| crystal | case | theory | remark | log10 of the site-normalised net rate (s⁻¹) at 150 °C, parallel reactions not considered | log10 of the site-normalised net rate (s⁻¹) at 250 °C, parallel reactions not considered | log10 of the site-normalised net rate (s⁻¹) at 350 °C, parallel reactions not considered |
|---|---|---|---|---|---|---|
| methylated amorphous SiO2 with 2.8 Si-CH3/nm² and 1.4 OH/nm² (model of SiOCH) | reaction [CHO2]* + Ru(EtCp)2 → EtCp* + [CHO2]Ru(EtCp) (Ru(EtCp)2 = bis(ethylcyclopentadienyl)ruthenium) at a full inhibitor layer of HCOOH (bound by HCOOH + OH* → CHO2* + H2O; 1.4 per nm²), less one molecule per cell,, in-plane cell area 1.45 nm², pressure of the gas 10 Pa | transition-state theory on ωB97M-V//r²SCAN+rVV10 | not checked against measurements; from a constrained structure, not a true saddle; one patch of a glass that a learned potential made; the slab may have a lower form; with estimated vibrations | -37.3 | -30.4 | -25.7 |
| clean cobalt (0001) surface | reaction Hf(NMe2)4 → C8H23HfN4* + H* (by C-H scission; Hf(NMe2)4 = tetrakis(dimethylamido)hafnium) at a full inhibitor layer of aniline (bound by aniline → C6H6N* + ½ H2; 2.0 per nm²), less one molecule per cell,, in-plane cell area 1.47 nm², pressure of the gas 10 Pa | transition-state theory on rev-vdW-DF2//r²SCAN+rVV10 | not checked against measurements; assumes that the H is carried off; no path to this product was searched; with estimated vibrations | -0.9 | -1.8 | -2.3 |
| a-HfO2 with a surface OH coverage of 6.7 per nm² | reaction [C5H7O2]* + Ru(EtCp)2 → EtCp* + [C5H7O2]Ru(EtCp)* (Ru(EtCp)2 = bis(ethylcyclopentadienyl)ruthenium) at a full inhibitor layer of acetylacetone (enol) (bound by Hacac + OH* → C5H7O2* + H2O; 3.3 per nm²), less one molecule per cell,, in-plane cell area 1.19 nm², pressure of the gas 10 Pa | transition-state theory on optB88-vdW//r²SCAN+rVV10 | not checked against measurements; crowded by its periodic images; from a constrained structure, not a true saddle; one patch of a glass that a learned potential made; the final products' energy is unknown; with estimated vibrations | -49.0 | -40.0 | -33.9 |
| bare W(110) | reaction HfCp(OMe)3 → C8H13HfO3* + H* (by C-H scission; HfCp(OMe)3 = (cyclopentadienyl)trimethoxohafnium) at a full inhibitor layer of (dimethylamino)trimethylsilane (bound by SiMe3(NMe2) → SiC5H14N* + ½ H2; 2.0 per nm²), less one molecule per cell,, 1.48 nm² cell, gas at 10 Pa | transition-state theory on rev-vdW-DF2//r²SCAN+rVV10 | not checked against measurements; other bonds change too; with estimated vibrations | 3.9 | 4.1 | 4.1 |